Calculated properties

alpha-CNa2O3, (0001) in-plane biaxial strain of -1.5%; DFT (PBEsol); theoretical band gap: 3.2 eV
rhombohedral InNi3S2Sn (space group R-3m, rhombohedral), +1.5% (0001) biaxial strain, out-of-plane dimension fixed; HISS; theoretical band gap: 0.0 eV
monoclinic Al2O7Ti2 (space group C2/m, monoclinic); QSGW; theoretical band gap: 6.4 eV
α-B2O3 (space group P3121), started as P3121; PBE0; theoretical band gap: 9.2 eV [experimental value: band gap = 9.0 eV (α, hexagonal)]
tetragonal FH5K2Sn (space group I4mm, tetragonal); DFT-LDA; theoretical band gap: 1.2 eV
trigonal OTi6 (space group P-31c, trigonal), (0001) in-plane biaxial strain of +1%; PBEsol+DMFT; theoretical band gap: 0.0 eV
trigonal HfLaO6Sb (space group P312, trigonal), (11-20) in-plane biaxial strain of -1%; PBEsol0; theoretical band gap: 5.8 eV
tetragonal IrPt (space group I41/amd, tetragonal); HSE06 hybrid DFT; theoretical band gap: 0.0 eV